formula & system & functional & remark & result \\
\hline
bare Pd(111) & Cl atom (bonded to 3 Pd of the surface) of the adsorbed product of the step WCl5 → WCl4* + Cl*, coverage 0.95 per nm² & RPBE ΔSCF on r2SCAN+rVV10 geometries & not checked against measurements; the product may have lower forms & Cl 2p3/2 binding energy shift relative to Cl bonded to H in gas-phase HCl (work function of the adsorbate-free surface added) -4.26 eV \\
Ir(111)-(2×2) with 0.25 ML of O in fcc sites & Cl atom (bonded to Ta; Cl-Ta 2.34 Å) of intact adsorbed TaCl5, adsorbed at a surface density of 0.98 × 10¹⁴ per cm² & PBEsol ΔSCF on r2SCAN+rVV10 geometries & not checked against measurements; at best metastable, as a reacted form is lower; a bond of the surface opens & ΔE_B(Cl 2p3/2) + Φ(adsorbate-free surface), relative to the average over 5 Cl bonded to Ta in gaseous TaCl5 -2.64 eV \\
hydroxylated m-HfO2(001) slab with 7.6 bridge-bonded OH per nm² of surface & Cl atom (in Cl5Si2; bonded to Si, and to Hf of the surface) of the adsorbed product of the step O-H* + Si2Cl6 → O-Si(SiCl3)Cl2* + HCl (SiCl3 = trichlorosilyl), adsorbed at a surface density of 0.95 × 10¹⁴ per cm² & r2SCAN ΔSCF on r2SCAN+rVV10 geometries & not checked against measurements; the product may have lower forms & chemical shift ΔE_b of the chlorine 2p3/2 binding energy relative to chlorine bonded to silicon in Si2Cl6 vapour -1.80 eV; initial-state component of the Cl 2p3/2 binding energy shift with respect to Cl bound to Si in gaseous Si2Cl6 -0.48 eV; final-state relaxation contribution to the Cl 2p3/2 chemical shift from chlorine bonded to silicon in the free Si2Cl6 molecule -1.32 eV \\
ZrO2(-111) (monoclinic, clean surface) & Cl atom (in Cl5W; bonded to W, and to Zr of the surface; one of 2 alike) of reacted WCl6 (split into Cl5W (on O and Zr) and Cl (on Zr)), adsorbed at a surface density of 0.75 × 10¹⁴ per cm² & HSE06 ΔSCF on r2SCAN+rVV10 geometries & not checked against measurements; other products may be lower; less sure, as electrons probably drifted into a level that the hole pulls down & chemical shift ΔE_b of the chlorine 2p3/2 binding energy relative to chlorine bonded to tungsten in WCl6 vapour -1.21 eV \\
AlN(10-10), with one F on each top Al and one H on each top N & Cl atom (in BCl2; bonded to B; one of 2 alike) of reacted BCl3 (split into BCl2F (with F from the slab, with no bond to the surface) and Cl (on Al)), coverage 1.08 per nm² & r2SCAN ΔSCF on r2SCAN+rVV10 geometries & not checked against measurements; other products may be lower & chemical shift ΔE_b of the chlorine 2p3/2 binding energy relative to chlorine bonded to boron in BCl3 vapour -0.46 eV; initial-state component of the Cl 2p3/2 binding energy shift with respect to Cl bound to B in gaseous BCl3 0.19 eV; final-state relaxation contribution to the Cl 2p3/2 chemical shift from chlorine bonded to boron in the free BCl3 molecule -0.65 eV \\
bare Ru(0001) & Cl atom (in Cl4Ta; bonded to Ta, and to Ru of the surface; one of 3 alike) of the adsorbed product of the step TaCl5 → TaCl4* + Cl*, coverage 0.99 per nm² & PBEsol ΔSCF on r2SCAN+rVV10 geometries & not checked against measurements; the product may have lower forms & ΔE_B(Cl 2p3/2) + Φ(adsorbate-free surface), relative to the average over 5 Cl bonded to Ta in gaseous TaCl5 -1.91 eV \\
α-cristobalite SiO2(101) with 4.9 single silanols per nm² & Cl atom (in C6H18ClInSbSi2; bonded to In; accepting an H bond from O) of the adsorbed product of the step O-InCl2* + Sb(SiMe3)3 → O-InCl(Sb(SiMe3)2)* + SiMe3Cl (earlier: InCl3 monomer binds at O-H and loses Cl as HCl), coverage 0.61 per nm² & PBEsol ΔSCF on r2SCAN+rVV10 geometries & not checked against measurements; the product may have lower forms; less sure, as electrons probably drifted into a level that the hole pulls down & chemical shift ΔE_b of the chlorine 2p3/2 binding energy relative to chlorine bonded to indium in InCl3 vapour -1.54 eV \\
bare Rh(111) & Cl atom (in Cl4Nb; bonded to Nb, and to Rh of the surface; one of 3 alike) of reacted NbCl5 (split into Cl4Nb (on Rh) and Cl (on Rh)), coverage 1.01 per nm² & PBEsol ΔSCF on r2SCAN+rVV10 geometries & not checked against measurements; other products may be lower & ΔE_B(Cl 2p3/2) + Φ(adsorbate-free surface), relative to the average over 5 Cl bonded to Nb in gaseous NbCl5 -2.02 eV \\
bare bixbyite In2O3(111) & Cl atom (bonded to Mo, and to In of the surface) of intact adsorbed MoO2Cl2, coverage 0.56 per nm² & r2SCAN ΔSCF on r2SCAN+rVV10 geometries & not checked against measurements; at best metastable, as a reacted form is lower & chemical shift ΔE_b of the chlorine 2p3/2 binding energy relative to chlorine bonded to molybdenum in MoO2Cl2 vapour -2.01 eV; initial-state component of the Cl 2p3/2 binding energy shift with respect to Cl bound to Mo in gaseous MoO2Cl2 -0.58 eV; final-state relaxation contribution to the Cl 2p3/2 chemical shift from chlorine bonded to molybdenum in the free MoO2Cl2 molecule -1.43 eV \\
H-covered Si(100)-p(2×1) with all dimers doubly occupied (one H per dimer Si) & Cl atom (in Cl2OV; bonded to V; one of 2 alike) of the adsorbed product of the step Si-H* + VOCl3 → Si-VOCl2* + HCl, adsorbed at a surface density of 0.85 × 10¹⁴ per cm² & HSE06 ΔSCF on r2SCAN+rVV10 geometries & not checked against measurements; the product may have lower forms; less sure, as electrons probably drifted into a level that the hole pulls down & chemical shift ΔE_b of the chlorine 2p3/2 binding energy relative to chlorine bonded to vanadium in VOCl3 vapour -2.53 eV \\